First-principles data

TbPm₃Na₄S₈ (R-3m) was studied in DFT (r2SCAN), where its effective mass of electrons in the (001) plane equals 0.58 m₀ and its me* along c equals 0.79 m₀.
FeK₆Cl₈ (Immm) was studied in r²SCAN+U+rVV10, where its electron effective mass along the a axis equals 23 m₀.
Within DFT (r2SCAN), NaBaYB₂O₆ (R-3) is found to have an effective mass of electrons in the (001) plane of 0.60 m₀ and a me* along c of 0.44 m₀.
Cs2Hg3Ge2S8 (P-1) was studied in r²SCAN+rVV10, where its effective mass of electrons at an angle of 3° to the crystallographic b axis equals 0.24 m₀, its CB effective mass me* at 24° from the a* direction equals 0.41 m₀ and its me* at 9° from [10−1] equals 0.60 m₀.
Within r²SCAN+rVV10, CeAgNa₂Cl₈ (P-1) is found to have a me* at 11° from the (010) plane normal of 24 m₀.
Within r²SCAN+rVV10, C₉H₆N₁₂S₄Zn₄ (R3m) is found to have an effective mass of electrons in the (001) plane of 2.0 m₀ and a me* along c of 4.2 m₀.
Within r²SCAN+U+rVV10, ZrMnCl₆ (R-3) is found to have an effective mass of electrons in the (001) plane of 3.0 m₀ and a me* along c of 7.6 m₀.
Na₂KAsO₄ (Pmn2₁) was studied in DFT (r2SCAN), where its b-axis electron effective mass equals 0.47 m₀, its me* along c equals 0.48 m₀ and its electron effective mass along the a axis equals 0.48 m₀.
Within DFT (r2SCAN), YLiO₂ (Pnma) is found to have a b-axis electron effective mass of 0.59 m₀, a me* along c of 1.3 m₀ and an electron effective mass along the a axis of 3.0 m₀.
MoCrLi₄O₆ (C2) was studied in r²SCAN+U, where its electron effective mass along the a axis equals 3.3 m₀ and its b-axis electron effective mass equals 7.9 m₀.
Within r²SCAN+rVV10, C13H24N2O (P2/c) is found to have an electron m* at 2° relative to the c axis of 1.7 m₀, a b-axis electron effective mass of 5.1 m₀ and a CB effective mass me* at 2° from the a* direction of 10 m₀.
Li5Pt2H9 (I4/mcm) was studied in DFT (r2SCAN), where its effective mass of electrons in the (001) plane equals 0.54 m₀ and its me* along c equals 0.27 m₀.
Within r²SCAN+rVV10, C₁₃H₈BrNO₃S (P-1) is found to have an electron effective mass in a direction tilted 22 degrees from the a axis of 1.6 m₀, an electron effective mass along a direction 10° from the reciprocal axis c* of 6.9 m₀ and a me* at 7° from [1−10] of 11 m₀.
K2Cu2ZrTe4 (C222) was studied in r²SCAN+rVV10, where its electron effective mass along the a axis equals 0.42 m₀, its me* along c equals 0.52 m₀ and its b-axis electron effective mass equals 2.3 m₀.
When SiC (4H, P63mc) is measured, the electron mass is 0.33 m_e (along c, M-L direction). When SiC (6H, P63mc) is measured, the electron mass is 0.42 m_e (in the basal plane). 21R-SiC (R3m) was studied in DFT (r2SCAN), where its effective mass of electrons in the (001) plane equals 0.34 m₀ and its me* along c equals 13 m₀.
Within r²SCAN+rVV10, Al₂NiSe₄ (R-3m) is found to have an effective mass of electrons in the (001) plane of 1.4 m₀.
ZrIn₂F₆ (P-3m1) was studied in r²SCAN+rVV10, where its effective mass of electrons in the (001) plane equals 0.52 m₀ and its me* along c equals 1.5 m₀.
ReBa₂O₅ (Pnma) was studied in DFT (r2SCAN), where its me* along c equals 2.6 m₀, its electron effective mass along the a axis equals 3.4 m₀ and its b-axis electron effective mass equals 5.2 m₀.
Within r²SCAN+U+rVV10, CrLiKCl₆ (C2) is found to have a b-axis electron effective mass of 4.8 m₀, an electron effective mass in a direction tilted 13 degrees from the a axis of 9.2 m₀ and an electron effective mass along a direction 13° from the reciprocal axis c* of 12 m₀.
AgScW2O8 (P1) was studied in DFT (r2SCAN), where its me* at 14° from [111] equals 1.6 m₀, its effective mass of electrons at an angle of 19° to the crystallographic b axis equals 3.5 m₀ and its me* at 16° from [1−1−1] equals 9.6 m₀.
Within DFT (r2SCAN), Mo₃Y₂O₁₂ (C2/c) is found to have a CB effective mass me* at 2° from the a* direction of 1.9 m₀, a b-axis electron effective mass of 3.9 m₀ and an electron m* at 2° relative to the c axis of 7.6 m₀.
Sc₂TmTl₃Se₆ (C2/m) was studied in r²SCAN+rVV10, where its electron effective mass along the a axis equals 0.81 m₀, its b-axis electron effective mass equals 0.83 m₀ and its electron effective mass perpendicular to the ab plane equals 5.3 m₀.
BiNF₃ (C2/c) was studied in DFT (r2SCAN), where its b-axis electron effective mass equals 3.0 m₀, its electron m* at 14° relative to the c axis equals 4.3 m₀ and its CB effective mass me* at 14° from the a* direction equals 5.3 m₀.
Rb2SeCl4 (I4/mmm) was studied in r²SCAN+rVV10, where its effective mass of electrons in the (001) plane equals 0.62 m₀ and its me* along c equals 25 m₀.
Within r²SCAN+rVV10, Cs2HBr (R3m) is found to have an effective mass of electrons in the (001) plane of 0.53 m₀ and a me* along c of 0.45 m₀.
Bi₂Mg₂Ca (P-3m1) was studied in r²SCAN+rVV10, where its effective mass of electrons in the (001) plane equals 0.23 m₀ and its me* along c equals 1.3 m₀.
Within r²SCAN+U, PbNiS₂O₈ (C2/m) is found to have a me* at 2° from [10−1] of 3.2 m₀ and a b-axis electron effective mass of 10 m₀.
Within r²SCAN+rVV10, Zn₃SbI₃ (Pm) is found to have a b-axis electron effective mass of 0.20 m₀, an electron effective mass along a direction 19° from the reciprocal axis c* of 0.26 m₀ and an electron effective mass in a direction tilted 19 degrees from the a axis of 0.28 m₀.
Within r²SCAN+rVV10, C₁₂H₆N₄ (C2/c) is found to have an electron m* at 10° relative to the c axis of 1.8 m₀, a b-axis electron effective mass of 3.3 m₀ and a CB effective mass me* at 10° from the a* direction of 5.2 m₀.
BaPoTeO₆ (P312) was studied in DFT (r2SCAN), where its effective mass of electrons in the (001) plane equals 1.1 m₀ and its me* along c equals 4.0 m₀.
Within r²SCAN+rVV10, C8H19N2O2PS2 (P-1) is found to have a me* at 5° from [10−1] of 5.1 m₀, a me* at 5° from the (010) plane normal of 12 m₀ and a me* at 15° from [101] of 21 m₀.
CoMg₃₀CaO₃₂ (P4/mmm) was studied in r²SCAN+U, where its me* along c equals 22 m₀.